With DFT-r2SCAN, we obtain for the AlCa6Zn(100) surface (I4/mmm) (5.3 Å film) a calculated band gap of 0.00 eV.
Calculations on the Al6Cu3Rh(11-20) surface (P3m1) (8.3 Å film) with SG4 (remark: doubtful) yield a density of states N(E) averaged over approximately EF ± 0.2 eV of 0.303 states/eV per atom.
Calculations on W2Pd12InGa (I4/mmm) with PET-OMat-S (machine-learned potential) yield a formation energy of -0.27 eV per atom.
Calculations on Mg2PbSnTe4 (P2/m) with DFT-r2SCAN yield an atomic volume of 30.1 Å3/atom.
Calculations on the Mo2V2W(10-11) surface (R-3m) (3.6 Å film) with DFT-HSE06 (remark: doubtful: it includes the strain energy of another functional's geometry) yield a surface energy σ of 3.27 J m⁻².
With DFT-r2SCAN, we obtain for Sn substituting for Hf (site 2 of 2) in Hf3Ti2N5 (I4/mmm) (1 in 15) a lattice parameter a of 3.137 Å, a lattice parameter c of 22.24 Å, an avg. dopant–NN distance (6 neighbors) of 2.197 Å and a volume change per atom of 0.494 %.
With DFT-PBEsol, we obtain for MnNiCu2 (I-4m2) a bulk modulus K of 172 GPa.
With rMS-RPBEl, we obtain for Al substituting for Mn in β-MnO2 (P42/mnm) (1 in 8) a density of states N(E) averaged over approximately EF ± 0.4 eV of 0.291 states/eV per atom, a spin polarization P close to the Fermi level of 13.65 %, a net spin magnetisation per cell of 2.664 Bohr magnetons and a highest spin moment of any atom of 2.597 Bohr magnetons.
With PET-MAD-S 1.6 (machine-learned potential), we obtain for ordered CdS0.2Se0.6Te0.2 (R3m) (remark: without LO-TO splitting) an ω_max(Γ) of 271 1/cm.
Calculations on the (11-20) surface of Ti3TaGa2C2 (P3m1) (7.6 Å film) with DFT-r2SCAN yield a mean nearest-neighbour distance of 2.220 Å, a film thickness t from the outermost nuclear positions of 6.132 Å and a smallest interatomic separation of 2.006 Å.
Calculations on CuPd7Ag10 (P1) (far pair) with EAM (force field) yield an energy of the pair relative to the two isolated defects of -0.014 eV.
Calculations on Al2NiW (Fm-3m) with DFT-PBEsol yield a bulk modulus K of 174 GPa.
With DFT-r2SCAN, we obtain for a neutral V_Mo center (next to 1 S, 2 Se and 3 Te) in a sheet of ordered MoS0.5Se0.5Te (36-atom cell) (remark: doubtful) an ionization energy of 5.03 eV.
Calculations on As2GaIn2Sb (Pmm2) with HISS yield a calculated widest band gap in the vicinity of the Fermi level of 0.598 eV and a calculated ε(lowest unoccupied) − ε(highest occupied) of 0.598 eV.
With DFT-PBEsol, we obtain for the vanadium aluminum carbide(11-20) surface (R3m) (4.3 Å film) a surface energy σ of 2.99 J m⁻².
Calculations on a Pd_Cu center (next to 4 Ag and 8 Al) in AgAl12Cu3 (Fmmm) (1 in 6) with DFT-PBEsol (remark: doubtful: it relaxed to a cell whose proportions differ from the given one's by over 8%) yield a substitution energy of -1.33 eV.
Calculations on the IrRhW2(100) surface (I4/mmm) (9.7 Å film) with DFT-r2SCAN yield a mean nearest-neighbour distance of 2.669 Å, a film thickness t from the outermost nuclear positions of 7.691 Å and a smallest interatomic separation of 2.635 Å.
Calculations on the potassium manganese chloride(100) surface (P4/mbm) (3.4 Å film) with BLYP (remark: not the ground state) yield an electron affinity (EA) of 3.62 eV.
Calculations on a Sb_Se center (site 1 of 3) in selenium monosulfide (P1) (1 in 12) with rVV10 (remark: doubtful) yield a net spin magnetisation per cell of 0.333 Bohr magnetons and a highest spin moment of any atom of 0.087 Bohr magnetons.
Calculations on an In_Al center in Al4ScW2 (I4/mmm) (1 in 16) with DFT-r2SCAN yield a lattice parameter a of 6.636 Å, a lattice parameter c of 5.309 Å, an avg. dopant–NN distance (9 neighbors) of 2.814 Å and a volume change per atom of 1.335 %.
Calculations on a neutral V_Nb center in MoNbSe2Te2 (P-6m2) (24-atom cell, from the pure elements) with r²SCAN+rVV10 yield a defect formation enthalpy ΔHf of 4.69 eV.
With DFT-r2SCAN, we obtain for a neutral V_Ge center (site 3 of 9) in ordered Sn0.4375Ge0.5625 (P3m1) (48-atom cell, Ge-rich) (remark: doubtful) a defect formation enthalpy ΔHf of 1.57 eV.
With PBEsol+DMFT, we obtain for iron dinitride (Pnnm) a largest paramagnetic-state d-shell local moment at long times of 0.641 Bohr magnetons, a largest instantaneous d-electron local moment of 1.703 Bohr magnetons and a quasiparticle mass enhancement of 1.813.
With DFT-r2SCAN, we obtain for the Bi2CaSc(11-20) surface (R-3m) (12.7 Å film) a density of states N(E) averaged over approximately EF ± 0.2 eV of 0.468 states/eV per atom.